Within r2SCAN+D3(BJ), MgSc2GeO6 (P21/c) (at 10 GPa) is found to have a calculated E_gap of 5.2 eV.

Within RPBE, In2NBr (R3m) (at 4 GPa) is found to have a calculated minimum vertical band gap of 0.955 eV.

MgCdSSe (P3m1) (+3.6% uniaxial strain along [11-20], other dimensions held) was studied in PBEsol+D3(BJ), where its direction-averaged hole mass mh (harmonic mean) equals 0.485 mₑ.

In5AlAs6 (Cm) (+3% uniaxial strain along [100], other dimensions held) was studied in DFT-r2SCAN, where its avg. NN distance rNN equals 2.604 Å, its shortest center-to-vertex distance in the In coordination polyhedron equals 2.632 Å and its longest In–neighbour distance in the first coordination sphere equals 2.712 Å.